Relaxed structures from a DFT study of Pd on In's site in InAl7N8 (Cm)

They can include metastable forms and reference structures, such as a clean host or a free molecule. Learned potentials proposed many of the starting structures, and made any amorphous part.

A periodic cell (Al56In7N64Pd, charge +1, atomic moments summing to 1.6 μB), relaxed in r2SCAN:
128
Lattice="-10.1702 -6.3149 -0.003 10.1702 -6.3149 0.003 0.0301 -6.3149 10.9582" pbc="T T T"
In -5.084 -9.46 0.006
N -2.964 -9.479 0.011
Al -0.003 -9.46 0.016
N 1.932 -9.461 0.024
N -8.224 -6.319 0.019
Al -5.118 -6.316 0.038
N -3.171 -6.315 0.03
In 0.015 -6.316 0
N 2.127 -6.316 0.009
Al 5.068 -6.316 0.038
N 7.056 -6.315 0.028
In -5.083 -3.171 0.006
N -2.961 -3.151 0.013
Al -0.001 -3.172 0.014
N 1.933 -3.171 0.024
Al -2.537 -11.051 0.959
Al 2.487 -11.027 0.975
N -0.619 -10.944 1.013
N -0.657 -8.014 1.014
Al -7.681 -7.921 0.973
Al -2.535 -7.897 0.956
Al 2.558 -7.886 0.962
Al 7.632 -7.892 0.964
N -5.799 -7.768 1.005
N 4.44 -7.781 1.016
N -5.801 -4.864 1.004
N 4.44 -4.85 1.016
Al -2.534 -4.733 0.957
Al 2.558 -4.746 0.962
N -0.656 -4.617 1.013
N -0.614 -1.685 1.014
Al 0.01 -14.211 2.787
N -3.167 -11.072 2.76
Al 5.061 -11.073 2.755
Al 0.008 -11.048 2.783
N 1.908 -11.031 2.782
N -8.262 -7.915 2.78
Al -5.109 -7.873 2.752
N -3.189 -7.877 2.756
Al -0.003 -7.913 2.756
N 1.912 -7.911 2.766
Al 5.083 -7.874 2.761
N 7.004 -7.872 2.763
N -3.189 -4.754 2.755
Al 5.083 -4.757 2.761
Al -0.003 -4.718 2.756
N 1.912 -4.721 2.766
N -0.712 -9.478 3.513
N -5.797 -6.315 3.525
N 4.38 -6.316 3.525
N -0.711 -3.152 3.512
Al -2.491 -12.629 3.663
N -0.571 -12.63 3.675
Al 2.492 -12.63 3.669
Al -7.574 -9.481 3.662
N -5.654 -9.475 3.661
Al -2.603 -9.471 3.651
Al 2.596 -9.466 3.664
N 4.516 -9.471 3.663
Al 7.567 -9.474 3.654
Al -2.499 -6.315 3.652
N -0.574 -6.315 3.664
Al 2.491 -6.316 3.658
In -5.064 -12.63 5.478
N -2.953 -12.63 5.49
Al -0.007 -12.63 5.527
N 1.944 -12.63 5.514
N -8.039 -9.473 5.488
Al -5.09 -9.47 5.515
N -3.138 -9.473 5.506
In 0.019 -9.473 5.475
N 2.131 -9.473 5.49
Al 5.08 -9.475 5.518
N 7.032 -9.473 5.509
In -5.059 -6.316 5.477
N -2.948 -6.315 5.486
Al -0.004 -6.315 5.519
N 1.946 -6.315 5.509
In 0.018 -3.158 5.475
Al -2.524 -14.206 6.44
Al 2.568 -14.21 6.439
Al -2.525 -11.053 6.441
Al 2.568 -11.05 6.439
Al 7.652 -11.052 6.437
Al -7.604 -11.049 6.43
Al -2.517 -7.893 6.433
Al 2.566 -7.897 6.432
N -0.644 -14.099 6.497
N -0.645 -11.161 6.497
N -5.728 -10.937 6.495
N 4.447 -10.939 6.499
N -5.723 -8.006 6.496
N 4.443 -8.008 6.497
N -0.638 -7.779 6.506
N -0.639 -4.851 6.506
Al 0.029 -17.351 8.242
Al 0.01 -14.185 8.236
N 1.926 -14.187 8.245
N -8.242 -11.057 8.242
Al 0.01 -11.074 8.236
N 1.925 -11.074 8.245
Al -5.092 -11.034 8.241
Al 5.099 -11.034 8.239
N 7.019 -11.036 8.249
Al -5.071 -7.91 8.236
N -3.15 -7.908 8.246
Al 0.029 -7.905 8.241
N 1.928 -7.888 8.244
Al 5.078 -7.911 8.243
N -3.174 -14.223 8.25
N -3.175 -11.036 8.251
N -0.694 -12.63 9.007
N -5.77 -9.467 9.007
N 4.399 -9.478 9.009
N -0.657 -6.312 8.997
Al -2.478 -15.783 9.133
N -0.557 -15.779 9.145
Al 2.515 -15.776 9.132
Al -7.612 -12.631 9.11
Al -2.582 -12.63 9.134
Al 2.618 -12.63 9.135
Al 7.586 -12.629 9.131
Al -2.477 -9.476 9.133
N -0.556 -9.479 9.145
Al 2.515 -9.485 9.131
N -5.688 -12.63 9.165
N 4.544 -12.63 9.151
Pd 10.132 -12.637 10.947

A periodic cell (Al56In7N64Pd, charge +3), relaxed in r2SCAN:
128
Lattice="-10.1702 -6.3149 -0.003 10.1702 -6.3149 0.003 0.0301 -6.3149 10.9582" pbc="T T T"
In -5.081 -9.458 0.001
N -2.949 -9.486 0.012
N 1.931 -9.465 0.022
N -8.245 -6.313 0.021
Al -5.1 -6.316 0.032
N -3.157 -6.315 0.025
N 2.124 -6.315 0.004
Al 5.026 -6.315 0.032
N 7.011 -6.315 0.023
In -5.083 -3.172 0.001
N 1.93 -3.164 0.022
N -2.949 -3.145 0.013
Al -2.607 -11.068 0.954
N -0.62 -11.04 0.964
Al 2.51 -11 0.986
N -0.651 -8.033 1.006
Al -7.66 -7.942 0.983
Al -2.532 -7.895 0.957
Al 2.558 -7.88 0.963
Al 7.56 -7.877 0.958
N -5.794 -7.762 0.997
N 4.438 -7.788 1.017
N -5.794 -4.867 0.996
N 4.438 -4.842 1.017
Al -2.532 -4.736 0.958
Al 2.558 -4.749 0.963
N -0.651 -4.6 1.006
N -0.624 -1.592 0.963
N -3.185 -7.878 2.75
Al 0.008 -7.909 2.748
N -3.185 -4.753 2.75
Al 0.008 -4.723 2.748
Al 0.031 -14.195 2.815
N -3.169 -11.075 2.756
Al 0.031 -11.066 2.815
N 1.911 -11.031 2.776
N -8.26 -7.914 2.772
Al -5.103 -7.87 2.752
N 1.914 -7.91 2.762
Al 5.071 -7.873 2.766
N 7.001 -7.87 2.76
Al -5.103 -4.761 2.753
Al 5.072 -4.756 2.766
N 1.914 -4.72 2.762
N -0.713 -9.49 3.481
N -5.793 -6.315 3.521
N 4.379 -6.315 3.525
N -0.714 -3.142 3.481
Al -2.613 -9.471 3.645
Al 7.555 -9.475 3.648
Al -2.505 -6.316 3.65
Al -2.499 -12.629 3.666
N -0.572 -12.63 3.67
Al 2.506 -12.63 3.67
Al -7.57 -9.487 3.663
N -5.654 -9.47 3.657
Al 2.6 -9.457 3.666
N 4.517 -9.475 3.66
N -0.575 -6.316 3.658
Al 2.493 -6.315 3.656
In -5.065 -12.63 5.477
N -2.953 -12.63 5.485
Al -0.004 -12.63 5.531
N 1.942 -12.63 5.506
N -8.051 -9.473 5.483
Al -5.086 -9.471 5.51
N -3.129 -9.471 5.502
In 0.012 -9.471 5.466
N 2.12 -9.473 5.487
Al 5.083 -9.473 5.514
N 7.04 -9.474 5.504
In -5.063 -6.315 5.475
N -2.949 -6.315 5.483
Al 0.006 -6.316 5.511
N 1.945 -6.315 5.506
In 0.012 -3.16 5.467
Al -2.526 -14.205 6.435
Al 2.568 -14.208 6.434
Al -2.526 -11.055 6.434
Al 2.568 -11.052 6.434
Al 7.64 -11.055 6.431
Al -7.598 -11.049 6.417
Al -2.528 -7.889 6.428
Al 2.572 -7.896 6.42
N -0.644 -14.104 6.489
N -0.644 -11.157 6.489
N -5.726 -10.936 6.492
N 4.447 -10.936 6.491
N -5.724 -8.009 6.488
N 4.444 -8.009 6.495
N -0.641 -7.768 6.517
N -0.642 -4.864 6.518
Al 0.055 -17.313 8.227
N -3.17 -14.226 8.248
Al 0.016 -14.179 8.226
N 1.927 -14.19 8.242
N -8.237 -11.058 8.241
Al 0.016 -11.081 8.225
N 1.927 -11.07 8.243
Al -5.084 -11.033 8.232
N -3.17 -11.034 8.248
Al 5.089 -11.033 8.23
N 7.02 -11.036 8.247
Al -5.081 -7.91 8.226
N -3.149 -7.909 8.245
Al 0.054 -7.946 8.226
N 1.933 -7.887 8.244
Al 5.086 -7.912 8.235
N -0.689 -12.63 9.003
N -5.762 -9.469 9.004
N 4.407 -9.475 9.008
Al -2.479 -15.78 9.126
N -0.554 -15.781 9.14
Al 2.528 -15.77 9.127
Al -7.588 -12.63 9.077
Al -2.577 -12.63 9.126
Al 2.616 -12.63 9.126
N 4.543 -12.629 9.142
Al 7.509 -12.629 9.137
Al -2.479 -9.48 9.126
N -0.554 -9.478 9.14
Al 2.527 -9.489 9.127
N -0.654 -6.315 9.086
N -5.685 -12.629 9.165
Al 0.048 -15.753 10.943
Pd 10.128 -12.633 10.937
Al 0.046 -9.509 10.943
In 0.044 -12.631 10.955

A periodic cell (Al56In7N64Pd, charge -3), relaxed in r2SCAN:
128
Lattice="-10.1702 -6.3149 -0.003 10.1702 -6.3149 0.003 0.0301 -6.3149 10.9582" pbc="T T T"
Al -0.04 -9.579 0.032
N -2.983 -9.488 -0.002
N 1.926 -9.459 0.023
Al -5.314 -6.315 0.037
N -3.209 -6.315 0.031
In -0.03 -6.316 0.003
N 2.092 -6.315 0.002
Al 5.029 -6.315 0.046
N 6.935 -6.315 0.03
N 1.926 -3.17 0.023
N -2.983 -3.142 -0.001
Al -0.04 -3.051 0.033
N -7.721 -6.315 0.064
Al -2.484 -11.089 0.927
Al -2.556 -7.901 0.94
Al 2.519 -7.897 0.946
Al 7.687 -7.855 0.93
Al -2.556 -4.729 0.94
Al 2.519 -4.732 0.947
Al 2.52 -11.054 0.959
N -0.681 -10.954 1.034
N -0.67 -8.026 1
Al -7.65 -7.891 0.956
N 4.392 -7.778 1.019
N 4.392 -4.852 1.019
N -0.669 -4.604 1
N -0.68 -1.675 1.033
N -5.73 -7.841 1.052
N -5.73 -4.788 1.052
Al -0.019 -11.067 2.702
Al -0.029 -7.931 2.744
Al 5.072 -7.874 2.748
Al 10.151 -7.878 2.705
Al 5.072 -4.755 2.748
Al -0.028 -4.7 2.744
N -3.193 -11.075 2.762
Al 5.089 -11.06 2.766
N 1.907 -11.03 2.779
N -8.263 -7.914 2.777
Al -5.081 -7.885 2.764
N -3.167 -7.878 2.776
N 1.894 -7.914 2.761
N 6.978 -7.869 2.765
N -3.168 -4.751 2.776
N 1.894 -4.716 2.761
N -0.701 -9.489 3.534
N -5.785 -6.315 3.528
N 4.361 -6.315 3.517
N -0.701 -3.142 3.533
Al -2.491 -12.63 3.643
Al 2.485 -12.63 3.641
Al -7.587 -9.466 3.645
Al -2.582 -9.487 3.644
Al 2.584 -9.478 3.648
Al 7.588 -9.458 3.647
Al 2.469 -6.315 3.644
N -0.578 -12.63 3.685
N -5.659 -9.479 3.671
N 4.511 -9.465 3.674
Al -2.481 -6.315 3.659
N -0.567 -6.315 3.667
N -2.958 -12.63 5.484
Al -0.02 -12.629 5.511
N 1.937 -12.63 5.504
N -8.039 -9.466 5.471
Al -5.088 -9.469 5.512
N -3.138 -9.466 5.506
In 0.017 -9.465 5.487
N 2.132 -9.479 5.474
Al 5.082 -9.475 5.514
N 7.032 -9.477 5.509
In -5.055 -6.315 5.484
N -2.945 -6.314 5.496
Al -0.013 -6.314 5.546
N 1.947 -6.315 5.493
In 5.102 -6.315 5.468
In 0.017 -3.165 5.487
Al -2.53 -14.207 6.439
Al 2.545 -14.211 6.432
Al -2.53 -11.051 6.44
Al -7.607 -11.043 6.42
Al 2.546 -11.049 6.432
Al 2.562 -7.901 6.423
N -0.652 -14.092 6.494
N -0.652 -11.167 6.495
Al 7.671 -11.057 6.468
N -5.724 -10.933 6.474
N 4.423 -10.939 6.487
N -5.748 -8.005 6.484
N 4.445 -8.011 6.477
Al -2.499 -7.886 6.465
N -0.626 -7.791 6.518
N -0.626 -4.838 6.519
N -3.182 -14.227 8.237
Al -0.018 -14.197 8.245
N 1.904 -14.187 8.239
Al 5.062 -14.234 8.235
Al -0.019 -11.063 8.245
N 1.904 -11.072 8.238
N -8.231 -11.035 8.185
Al -5.107 -11.045 8.233
N -3.182 -11.032 8.238
Al 5.062 -11.025 8.235
N 6.95 -11.016 8.24
N -3.221 -7.929 8.237
N 1.939 -7.909 8.188
Al 5.063 -7.9 8.236
Al 0.012 -7.818 8.35
Al 10.182 -11.127 8.354
N -0.881 -6.315 8.874
N -0.723 -12.63 8.999
N -5.801 -9.474 8.997
N 4.369 -9.47 9
Al -2.49 -15.794 9.132
N -0.581 -15.771 9.135
Al 2.481 -15.799 9.129
N -5.669 -12.63 9.095
Al -2.625 -12.63 9.149
Al 2.578 -12.63 9.131
N 4.494 -12.63 9.139
Al -2.489 -9.465 9.132
N -0.581 -9.488 9.136
Al 2.481 -9.46 9.129
Al -7.705 -12.63 9.171
Al 7.527 -12.63 9.152
Pd 0.363 -6.313 10.596
In 5.118 -15.77 10.952
In 5.118 -9.489 10.952

A periodic cell (Al56In7N64Pd, charge -2, atomic moments summing to 0.8 μB), relaxed in r2SCAN with forces of up to 0.12 eV/Å left:
128
Lattice="-10.1702 -6.3149 -0.003 10.1702 -6.3149 0.003 0.0301 -6.3149 10.9582" pbc="T T T"
Al -0.042 -9.539 0.043
N 1.924 -9.473 0.029
Al -5.162 -6.319 0.046
N -3.172 -6.312 0.028
N 2.108 -6.32 0.005
Al 5.044 -6.317 0.044
N 6.959 -6.309 0.022
N 1.946 -3.171 0.026
N -2.972 -3.144 -0.002
Al -0.011 -3.069 0.014
N -7.871 -6.324 0.065
Al -2.472 -11.077 0.924
Al -2.535 -7.902 0.947
Al 7.676 -7.855 0.922
Al -2.53 -4.721 0.943
Al 2.53 -11.064 0.967
N -0.658 -10.943 1.017
N -0.656 -8.008 1.004
Al -7.623 -7.892 0.959
Al 2.529 -7.903 0.952
N -5.716 -7.813 1.037
N 4.404 -7.782 1.017
N 4.407 -4.853 1.02
N -5.729 -4.826 1.032
Al 2.535 -4.738 0.952
N -0.65 -4.594 0.995
N -0.657 -1.673 1.017
Al -0.01 -11.058 2.7
Al -0.017 -7.922 2.748
Al 5.083 -7.872 2.747
Al 10.173 -7.874 2.715
Al 5.086 -4.758 2.749
Al -0.015 -4.702 2.74
N -3.176 -11.074 2.755
Al 5.088 -11.063 2.762
N 1.916 -11.032 2.782
N -8.249 -7.918 2.777
Al -5.077 -7.885 2.765
N -3.163 -7.878 2.769
N 1.903 -7.911 2.767
N 6.994 -7.867 2.752
N -3.165 -4.749 2.763
N 1.904 -4.718 2.766
N -0.696 -9.483 3.526
N -5.778 -6.316 3.526
N 4.372 -6.316 3.52
N -0.702 -3.136 3.508
Al -2.485 -12.627 3.644
Al 2.496 -12.63 3.647
Al -2.579 -9.484 3.643
Al 7.584 -9.458 3.641
N -0.568 -12.629 3.676
Al -7.575 -9.473 3.654
N -5.651 -9.482 3.672
Al 2.593 -9.477 3.65
N 4.519 -9.465 3.668
Al -2.481 -6.313 3.652
N -0.565 -6.31 3.661
Al 2.48 -6.315 3.654
In -5.064 -12.628 5.47
N -2.953 -12.628 5.483
Al -0.01 -12.628 5.509
N 1.946 -12.633 5.505
N -8.036 -9.476 5.486
Al -5.087 -9.473 5.518
N -3.136 -9.47 5.505
In 0.023 -9.468 5.48
N 2.139 -9.477 5.48
Al 5.083 -9.474 5.513
N 7.034 -9.471 5.501
In -5.053 -6.319 5.481
N -2.943 -6.317 5.489
Al -0.013 -6.319 5.529
N 1.945 -6.317 5.507
In 0.02 -3.151 5.463
Al -2.524 -14.206 6.434
Al 2.554 -14.213 6.437
Al -7.618 -11.054 6.445
Al 2.556 -11.051 6.433
Al 7.658 -11.053 6.448
Al -2.522 -11.05 6.435
Al 2.563 -7.901 6.434
N -0.646 -14.092 6.49
N -0.645 -11.167 6.49
N -5.734 -10.938 6.491
N 4.434 -10.94 6.487
N -5.74 -8.008 6.489
N 4.447 -8.009 6.487
Al -2.5 -7.889 6.456
N -0.623 -7.788 6.514
N -0.635 -4.833 6.485
N -3.172 -14.219 8.236
Al -0.006 -14.194 8.237
N 1.913 -14.198 8.244
Al 5.073 -14.236 8.238
N -8.261 -11.079 8.242
Al -0.004 -11.066 8.235
N 1.916 -11.073 8.24
Al -5.092 -11.039 8.24
N -3.174 -11.038 8.238
Al 5.074 -11.027 8.233
N 6.967 -11.013 8.233
N -3.202 -7.925 8.238
N 1.939 -7.89 8.22
Al 5.08 -7.91 8.238
Al 10.147 -11.083 8.274
Al 0.006 -7.834 8.328
N -0.841 -6.294 8.878
N -0.703 -12.63 8.996
N -5.799 -9.478 9.003
N 4.38 -9.472 9.004
Al -2.488 -15.787 9.129
N -0.573 -15.773 9.134
Al 2.482 -15.805 9.143
N -5.643 -12.633 9.131
Al -2.595 -12.629 9.138
Al 2.591 -12.634 9.133
N 4.508 -12.631 9.14
Al 7.544 -12.623 9.14
Al -2.486 -9.47 9.128
N -0.576 -9.493 9.128
Al 2.494 -9.467 9.133
Al -7.606 -12.653 9.178
Pd 0.234 -6.458 10.681
N -2.941 -15.792 10.954
In 5.121 -15.78 10.958
In 0.019 -12.621 10.956
In 5.126 -9.489 10.956

A periodic cell (Al56In7N64Pd, atomic moments summing to 2.4 μB), relaxed in r2SCAN:
128
Lattice="-10.1702 -6.3149 -0.003 10.1702 -6.3149 0.003 0.0301 -6.3149 10.9582" pbc="T T T"
In -5.078 -9.471 0.003
N -2.963 -9.479 0.009
Al -0.014 -9.49 0.026
N 1.931 -9.471 0.029
N -8.045 -6.315 0.011
Al -5.11 -6.315 0.039
N -3.154 -6.315 0.03
In 0.002 -6.316 0.003
N 2.115 -6.315 0.01
Al 5.05 -6.315 0.04
N 6.996 -6.315 0.028
In -5.078 -3.16 0.003
N -2.963 -3.151 0.011
N 1.931 -3.159 0.029
Al -0.013 -3.14 0.026
Al -2.533 -11.069 0.947
N -0.652 -10.957 1.011
Al 2.53 -11.05 0.961
N -0.654 -8.02 1.011
Al -7.64 -7.894 0.958
Al -2.533 -7.9 0.956
Al 2.546 -7.893 0.959
Al 7.637 -7.876 0.951
N -5.753 -7.779 1.016
N 4.424 -7.782 1.019
N -5.753 -4.851 1.015
N 4.424 -4.848 1.02
Al -2.532 -4.731 0.956
Al 2.546 -4.737 0.959
N -0.654 -4.611 1.011
N -0.652 -1.673 1.011
Al 0.003 -14.206 2.755
N -3.175 -11.073 2.76
Al 0.003 -11.053 2.755
Al 5.076 -11.069 2.759
N 1.913 -11.033 2.773
N -8.258 -7.912 2.769
Al -5.094 -7.876 2.756
N -3.177 -7.877 2.763
Al -0.007 -7.916 2.754
N 1.908 -7.912 2.767
Al 5.078 -7.875 2.759
N 6.995 -7.872 2.763
N -3.177 -4.753 2.763
Al 5.078 -4.755 2.76
Al -0.006 -4.714 2.754
N 1.908 -4.718 2.768
N -0.705 -9.483 3.515
N -5.788 -6.315 3.527
N 4.378 -6.315 3.528
N -0.706 -3.147 3.515
Al -2.596 -9.476 3.648
Al -2.489 -12.63 3.655
N -0.569 -12.629 3.674
Al 2.495 -12.63 3.657
Al -7.575 -9.473 3.656
N -5.654 -9.473 3.666
Al 2.595 -9.471 3.659
N 4.517 -9.472 3.669
Al 7.574 -9.469 3.651
Al -2.49 -6.315 3.653
N -0.569 -6.315 3.664
Al 2.488 -6.315 3.654
In -5.063 -12.63 5.478
N -2.951 -12.63 5.487
Al -0.005 -12.63 5.521
N 1.947 -12.63 5.509
N -8.039 -9.473 5.486
Al -5.089 -9.473 5.517
N -3.136 -9.471 5.505
In 0.019 -9.472 5.477
N 2.131 -9.472 5.489
Al 5.081 -9.471 5.52
N 7.034 -9.474 5.508
In -5.059 -6.315 5.481
N -2.947 -6.315 5.486
Al -0.006 -6.315 5.522
N 1.945 -6.315 5.508
In 0.019 -3.159 5.477
Al -2.521 -14.207 6.436
Al 2.565 -14.21 6.438
Al -2.521 -11.052 6.437
Al 7.652 -11.054 6.443
Al -7.605 -11.049 6.434
Al 2.565 -11.049 6.438
Al -2.518 -7.891 6.44
Al 2.565 -7.895 6.438
N -0.642 -14.096 6.496
N -0.643 -11.163 6.497
N -5.727 -10.938 6.496
N 4.444 -10.937 6.498
N -5.726 -8.008 6.495
N 4.443 -8.006 6.499
N -0.638 -7.779 6.507
N -0.639 -4.851 6.508
N -3.163 -14.226 8.245
Al 0.009 -14.189 8.238
N 1.925 -14.192 8.247
Al 5.093 -14.226 8.24
N -8.242 -11.066 8.242
Al 0.008 -11.07 8.238
N 1.924 -11.067 8.247
Al -5.08 -11.035 8.239
N -3.163 -11.034 8.246
Al 5.093 -11.033 8.24
N 7.009 -11.035 8.249
N -3.161 -7.91 8.246
N 1.928 -7.878 8.245
Al 5.091 -7.91 8.242
Al 0.019 -17.378 8.257
Al 0.019 -7.881 8.257
N -0.693 -12.63 9.006
N -5.774 -9.472 9.006
N 4.395 -9.473 9.009
N -0.697 -6.314 9.008
Al -2.476 -15.787 9.135
N -0.556 -15.782 9.143
Al 2.508 -15.787 9.136
Al -7.579 -12.63 9.134
N -5.649 -12.63 9.148
Al -2.582 -12.63 9.136
Al 2.606 -12.63 9.136
N 4.526 -12.629 9.145
Al 7.583 -12.63 9.149
Al -2.476 -9.472 9.135
N -0.556 -9.476 9.143
Al 2.508 -9.472 9.137
Pd -10.11 -12.63 10.936

A periodic cell (Al56In7N64Pd, charge +2, atomic moments summing to 0.8 μB), relaxed in r2SCAN:
128
Lattice="-10.1702 -6.3149 -0.003 10.1702 -6.3149 0.003 0.0301 -6.3149 10.9582" pbc="T T T"
In -5.081 -9.456 0.01
N -2.951 -9.489 0.02
Al 0.008 -9.462 0.011
N 1.93 -9.468 0.03
N -8.255 -6.311 0.012
Al -5.109 -6.315 0.04
N -3.161 -6.314 0.036
In 0.014 -6.314 0.009
N 2.126 -6.314 0.015
Al 5.045 -6.314 0.036
N 7.039 -6.312 0.023
In -5.082 -3.173 0.009
Al 0.008 -3.165 0.004
N 1.929 -3.16 0.028
N -2.952 -3.139 0.02
Al -2.577 -11.065 0.972
N -0.616 -11.03 1.029
Al 2.495 -11.022 0.987
N -0.652 -8.031 1.015
Al -7.675 -7.92 0.98
Al -2.533 -7.9 0.963
Al 2.557 -7.885 0.968
Al 7.589 -7.875 0.97
N -5.799 -7.762 1.006
N 4.44 -7.782 1.02
N -5.799 -4.867 1.005
N 4.44 -4.845 1.021
Al -2.532 -4.728 0.962
Al 2.557 -4.743 0.967
N -0.651 -4.595 1.012
N -0.618 -1.588 1.008
Al 0.023 -14.188 2.813
N -3.172 -11.077 2.769
Al 0.024 -11.061 2.822
Al 5.064 -11.074 2.761
N 1.912 -11.034 2.788
N -8.26 -7.908 2.781
Al -5.107 -7.871 2.757
N -3.186 -7.879 2.757
Al 0.004 -7.914 2.759
N 1.915 -7.912 2.769
Al 5.075 -7.872 2.769
N 7 -7.866 2.769
N -3.186 -4.751 2.756
Al 5.075 -4.756 2.77
Al 0.005 -4.714 2.756
N 1.914 -4.716 2.768
N -0.712 -9.485 3.504
N -5.793 -6.315 3.53
N 4.377 -6.314 3.53
N -0.713 -3.138 3.495
Al -2.495 -12.629 3.679
N -0.572 -12.628 3.696
Al 2.502 -12.629 3.68
Al -7.572 -9.479 3.666
N -5.655 -9.471 3.663
Al -2.608 -9.473 3.655
Al 2.6 -9.463 3.67
N 4.517 -9.472 3.665
Al 7.561 -9.471 3.655
Al -2.503 -6.315 3.653
N -0.575 -6.312 3.657
Al 2.49 -6.314 3.659
In -5.064 -12.63 5.483
N -2.954 -12.631 5.501
Al -0.004 -12.631 5.546
N 1.945 -12.631 5.521
N -8.044 -9.472 5.489
Al -5.088 -9.47 5.517
N -3.134 -9.473 5.509
In 0.02 -9.479 5.474
N 2.13 -9.475 5.493
Al 5.084 -9.475 5.52
N 7.038 -9.474 5.511
In -5.058 -6.316 5.482
N -2.946 -6.316 5.487
Al 0.003 -6.317 5.511
N 1.948 -6.316 5.509
In 0.016 -3.155 5.471
Al -2.524 -14.208 6.447
Al 2.569 -14.21 6.444
Al -2.524 -11.053 6.447
Al 2.571 -11.051 6.443
Al 7.649 -11.054 6.436
Al -7.599 -11.048 6.426
Al -2.52 -7.893 6.433
Al 2.573 -7.897 6.428
N -0.643 -14.104 6.505
N -0.644 -11.16 6.506
N -5.726 -10.936 6.498
N 4.45 -10.938 6.5
N -5.723 -8.008 6.497
N 4.447 -8.009 6.5
N -0.638 -7.779 6.5
N -0.639 -4.856 6.504
Al 0.044 -17.339 8.224
Al 0.014 -14.188 8.243
Al 5.094 -14.226 8.239
N -8.238 -11.058 8.241
Al 0.014 -11.077 8.242
Al -5.09 -11.034 8.243
Al 5.096 -11.034 8.239
N -3.151 -7.91 8.247
Al 0.045 -7.929 8.218
N 1.933 -7.89 8.242
Al 5.081 -7.912 8.246
N -3.171 -14.227 8.259
N 1.927 -14.191 8.252
N 1.927 -11.071 8.251
N -3.172 -11.036 8.259
N 7.021 -11.038 8.251
N -0.689 -12.633 9.015
N -5.767 -9.469 9.013
N 4.404 -9.478 9.015
N -0.651 -6.328 9.001
Al -2.476 -15.787 9.135
Al 2.52 -15.777 9.134
Al -7.604 -12.632 9.095
Al -2.578 -12.631 9.138
Al 2.615 -12.631 9.137
Al 7.556 -12.632 9.126
Al -2.478 -9.475 9.133
N -0.555 -9.472 9.148
Al 2.521 -9.485 9.133
N -0.553 -15.794 9.153
N -5.688 -12.63 9.171
N 4.542 -12.63 9.151
Pd 10.095 -12.62 10.918

A periodic cell (Al56In7N64Pd, charge -1, atomic moments summing to 1.6 μB), relaxed in r2SCAN:
128
Lattice="-10.1702 -6.3149 -0.003 10.1702 -6.3149 0.003 0.0301 -6.3149 10.9582" pbc="T T T"
N -2.966 -9.485 0.003
Al -0.027 -9.524 0.034
N 1.932 -9.475 0.032
In 5.098 -9.458 0.001
N -7.844 -6.315 0.015
Al -5.152 -6.315 0.045
N -3.167 -6.315 0.031
In -0.011 -6.316 0.005
N 2.101 -6.315 0.01
Al 5.032 -6.315 0.042
N 6.953 -6.315 0.027
N 1.932 -3.155 0.032
N -2.966 -3.145 0.004
Al -0.026 -3.106 0.034
Al -2.522 -11.087 0.933
Al 7.648 -7.858 0.937
Al 2.565 -11.062 0.958
N -0.676 -10.978 0.999
N -0.661 -8.025 1.008
Al -7.605 -7.883 0.955
Al -2.544 -7.906 0.953
Al 2.532 -7.897 0.957
N -5.71 -7.81 1.036
N 4.406 -7.78 1.023
N -5.71 -4.82 1.036
N 4.406 -4.849 1.024
Al -2.544 -4.724 0.954
Al 2.532 -4.733 0.957
N -0.66 -4.606 1.009
N -0.676 -1.653 1
Al 0.001 -11.066 2.717
Al 10.171 -7.879 2.722
N -3.185 -11.074 2.758
Al 5.094 -11.062 2.768
N 1.921 -11.035 2.77
N -8.25 -7.91 2.768
Al -5.076 -7.881 2.765
N -3.161 -7.878 2.775
Al -0.014 -7.923 2.752
N 1.901 -7.914 2.769
Al 5.073 -7.873 2.759
N 6.985 -7.871 2.761
N -3.162 -4.751 2.775
Al 5.073 -4.756 2.759
Al -0.014 -4.707 2.753
N 1.901 -4.716 2.769
N -0.699 -9.493 3.514
N -5.778 -6.315 3.528
N 4.368 -6.314 3.529
N -0.7 -3.137 3.514
Al -2.489 -12.63 3.646
Al -2.587 -9.485 3.645
Al 7.582 -9.459 3.649
N -0.57 -12.63 3.673
Al 2.498 -12.63 3.652
Al -7.578 -9.469 3.655
N -5.655 -9.474 3.672
Al 2.592 -9.475 3.657
N 4.515 -9.47 3.674
Al -2.484 -6.315 3.66
N -0.566 -6.315 3.667
Al 2.479 -6.315 3.653
In -5.065 -12.63 5.476
N -2.952 -12.63 5.483
Al -0.007 -12.63 5.511
N 1.946 -12.63 5.509
N -8.041 -9.475 5.487
Al -5.09 -9.475 5.517
N -3.136 -9.472 5.504
In 0.016 -9.47 5.476
N 2.129 -9.47 5.489
Al 5.079 -9.469 5.52
N 7.034 -9.472 5.508
In -5.06 -6.315 5.486
N -2.948 -6.315 5.492
Al -0.008 -6.315 5.53
N 1.944 -6.315 5.507
In 0.016 -3.161 5.477
Al -2.518 -14.206 6.435
Al 2.559 -14.212 6.437
Al -7.611 -11.051 6.441
Al -2.518 -11.053 6.434
Al 2.559 -11.047 6.437
Al -2.518 -7.89 6.448
Al 2.559 -7.893 6.444
N -0.641 -14.095 6.493
N -0.641 -11.165 6.493
Al 7.652 -11.053 6.451
N -5.729 -10.937 6.492
N 4.437 -10.935 6.495
N -5.733 -8.009 6.493
N 4.441 -8.007 6.495
N -0.639 -7.782 6.51
N -0.64 -4.849 6.511
N -3.158 -14.231 8.239
Al -0.001 -14.194 8.24
N 1.916 -14.191 8.245
Al 5.082 -14.228 8.241
N -8.246 -11.07 8.242
Al -0.002 -11.065 8.24
N 1.915 -11.068 8.245
Al -5.074 -11.035 8.234
N -3.158 -11.028 8.239
Al 5.081 -11.031 8.241
N 6.989 -11.03 8.247
N -3.181 -7.914 8.244
N 1.925 -7.875 8.245
Al 5.096 -7.909 8.237
Al 10.171 -11.094 8.286
Al 0.001 -7.85 8.282
N -0.703 -12.63 9.004
N -5.784 -9.476 9.002
N 4.386 -9.468 9.005
N -0.752 -6.315 9.018
Al -2.477 -15.794 9.134
N -0.559 -15.784 9.141
Al 2.497 -15.794 9.139
Al -7.555 -12.63 9.144
N -5.617 -12.629 9.122
Al -2.597 -12.63 9.135
Al 2.594 -12.629 9.137
N 4.509 -12.629 9.141
Al -2.476 -9.465 9.134
N -0.559 -9.475 9.141
Al 2.497 -9.466 9.139
Al 7.576 -12.63 9.16
Pd -9.938 -12.631 10.916
In 5.128 -9.487 10.958
